Simulation summary

With DFT-r2SCAN, we obtain for Pd_Ir (13-fold site) in Ir₆MnTi₅ (Immm) (1/12 substitution) a substitutional energy of 0.78 eV. With DFT-r2SCAN, we obtain for Li substituting for Ti (6-fold site) in Ti3C2Si (P63/mmc) (5.56% Li) a density of states within about 0.4 eV of the Fermi energy of 0.299 states/eV per atom. With MS-B86bl, we obtain for Ga_Ge in Ag₂GeTe₃ (Cc) (1/6 substitution) (remark: doubtful: it includes the strain energy of another functional's geometry) a substitutional energy of -0.66 eV. Calculations on the (111) surface of vacancy-ordered double perovskite K2TiCl6 (Fm-3m) (16.9 Å film) with r2SCAN+rVV10 yield an electron affinity (EA) of 4.62 eV. With DFT (LDA), we obtain for the (0 0 1) facet of Mg₂C₃ (Pnnm) (7.4 Å slab) an electron affinity (EA) of 2.92 eV. Calculations on neutral V_Sn in SnCd₃Te₄ (I4̄2m) (cell size N_atoms = 32) with vdW-DF2 (remark: doubtful) yield a theoretical maximum bandgap in the neighbourhood of the Fermi energy of 0.570 eV. Calculations on Zr₄O₄TeS₃ (Cm) with SevenNet-0 (machine-learned potential) (remark: doubtful: it includes the strain energy of another functional's geometry) yield a formation energy per atom of -2.25 eV atom⁻¹. With DFT-r2SCAN, we obtain for Sn₂Pb₅Se₇ (Immm) a cell length a of 4.337 Å, a b of 6.137 Å and a c of 30.37 Å. Calculations on Pt_Pd (4-fold site) in Pd₃Te₄ (I4₁/amd) (1/12 substitution) with TM yield a density of states within about 0.4 eV of the Fermi energy of 0.562 states/eV per atom. Calculations on the (101̄1) facet of Ga₂Fe₃ (R3̄m) (10.1 Å slab) with DFT-HSE06 (remark: doubtful) yield a vacuum work function of 4.28 eV. Calculations on the (001) surface of Au5Sn4 (I4/m) (8.1 Å film) with WC yield a theoretical energy band gap of 0.00 eV. Calculations on CaPtGa5 (P4/mmm) with DFT-PBEsol yield a density of states within about 0.4 eV of the Fermi energy of 0.297 states/eV per atom. With PET-OMAD-S (machine-learned potential), we obtain for neutral Alᵢ in TiNiSi-type AlPdY (24-atom supercell, referenced to the pure elements) a formation enthalpy of 2.15 eV. Calculations on the (100) surface of HfRhNiZn (I-4m2) (10.1 Å film) with AM05 yield a vacuum work function of 3.84 eV. Calculations on the (0 0 1) facet of InCa₃N₃ (Cmcm) (12.5 Å slab) with DFT-HSE06 yield a theoretical energy band gap of 1.10 eV. With PBEsol+D3(BJ), we obtain for the (1 0 0) facet of TlNa₂PO₄ (I4̄2m) (8.4 Å slab) (remark: doubtful: it includes the strain energy of another functional's geometry) a specific surface energy of 0.88 J m⁻². With LAK, we obtain for Al_Si in Li₂SiO₃ (Cmc2₁) (1/6 substitution) a theoretical maximum bandgap in the neighbourhood of the Fermi energy of 5.764 eV and a theoretical HOMO-LUMO gap of 0.368 eV. Calculations on In₂MgSe₄ (I4̄) with evGW@r2SCAN yield a theoretical maximum bandgap in the neighbourhood of the Fermi energy of 2.799 eV and a theoretical HOMO-LUMO gap of 2.799 eV. Calculations on neutral Seᵢ in InHg₂AgSe₄ (I4̄2m) (32-atom supercell, referenced to the pure elements) with DFT (LDA) (remark: doubtful: it includes the strain energy of another functional's geometry) yield a formation enthalpy of 1.23 eV. With optB88-vdW, we obtain for the (0 1 0) facet of PbK₂SSe (P2₁/m) (4.3 Å slab) an electron affinity (EA) of 1.35 eV. Calculations on the (1 0 0) facet of CuCaBaO₃ (C2/m) (12.4 Å slab) with PBEsol+DMFT yield a largest long-lived d-shell local moment in the paramagnetic state of 0.242 Bohr magnetons, a largest equal-time local magnetic moment of any d shell of 0.901 Bohr magnetons and an effective mass enhancement of 1.511. With DFT-HSE06, we obtain for the (1 1 0) facet of V₂HfO₆ (C2/m) (12.9 Å slab) a magnetic moment per atom of 0.22 μB per atom. Calculations on Ti₂Nb₄TaC₇ (R3̄m) with AM05 (remark: doubtful: it includes the strain energy of another functional's geometry) yield a formation energy per atom of -0.70 eV atom⁻¹. Calculations on tetragonal Pt₂Si with r2SCAN+SOC yield a density of states within about 0.4 eV of the Fermi energy of 0.271 states/eV per atom. With DFT-PBEsol, we obtain for the (1 1 0) facet of RuSr₂H₆ (Fm3̄m) (5.3 Å slab) a theoretical smallest valence-to-conduction band gap at the same k-point of 2.194 eV. Calculations on a neutral Ga vacancy (site 3 of 4) in Ga4Se3S (Pmc21) (32-atom cell, from the pure elements) with HSE06+D3(BJ) (remark: doubtful: it includes the strain energy of another functional's geometry) yield a formation enthalpy of 3.09 eV. Calculations on Ag₅CuAu₂ (I4/mmm) with DFT-r2SCAN yield a crystal density of 12.42 g/cm3, a mean NN distance of 2.853 Å, a cell length a of 5.706 Å, a c of 8.188 Å, an average distance from Cu to its 12 nearest neighbors of 2.867 Å and an average distance from Ag to its 12 nearest neighbors of 2.867 Å. With r2SCAN+rVV10, we obtain for the (1 0 0) facet of AlAsO₄ (Cmmm) (15.0 Å slab) a specific surface energy of 2.83 J m⁻². Calculations on the (100) surface of SrCaNb2O6 (I-42m) (11.2 Å film) with DFT-PBEsol yield a density of states within about 0.2 eV of the Fermi energy of 0.360 states/eV per atom. With DFT-PBEsol, we obtain for the (1 1 0) facet of Zr₅C₂N₃ (I4/mmm) (4.6 Å slab) a specific surface energy of 1.77 J m⁻². With MS-PBEl, we obtain for BiSrSe₂F (P4/nmm) a theoretical energy band gap of 0.60 eV. With DFT-PBEsol, we obtain for the (101̄0) facet of MnFrBr₃ (P6₃/mmc) (6.6 Å slab) (remark: not the ground state) a theoretical energy band gap of 1.04 eV.